Calculated properties

LDA (VWN) gives HfPdNiAl (space group P6̄m2) (remark: doubtful: it includes the strain energy of another functional's geometry) a total-energy difference E − E_P3̄m1 of 13.89 meV per atom.
RPA@r²SCAN predicts that wurtzite MgTe (space group P6₃mc) has a total-energy difference E − E_P3̄m1 of -73.32 meV per atom.
AM05 predicts that MgIr₂Sn₂ (space group P4/nmm) has a total-energy difference E − E_P3̄m1 of 203.4 meV per atom.
EAM (force field) predicts that Mg₂Cu (space group Fm3̄m) has a total-energy difference E − E_P3̄m1 of 373.9 meV per atom.
BEEF-vdW gives Cu₃In₂ (space group Cmce) (remark: doubtful: it includes the strain energy of another functional's geometry) a total-energy difference E − E_P3̄m1 of -0.17 meV per atom.
LDA+U predicts that SrTiV₂O₈ (space group P3̄m1) (starting from the P3̄ structure) (remark: doubtful: it includes the strain energy of another functional's geometry) has a total-energy difference E − E_P3̄m1 of 0.02 meV per atom.
HSEsol predicts that Sc₂CI₂ (space group R3̄m) (starting from the R3̄m structure) (remark: doubtful: it includes the strain energy of another functional's geometry) has a total-energy difference E − E_P3̄m1 of 0.45 meV per atom.
DFT (LDA) predicts that PtAuPb₂ (space group Pmma) (remark: doubtful: it includes the strain energy of another functional's geometry) has a total-energy difference E − E_P3̄m1 of 45.91 meV per atom.